DFT results

PET-OMat-S (machine-learned potential) gives Zr₃S₂Se₂Te₂ [#156] (P3m1 ordering, 26% unlike pairs) (remark: doubtful: it includes the strain energy of another functional's geometry) an energy relative to the P3m1 order with 16% unlike pairs of -16.51 meV/atom.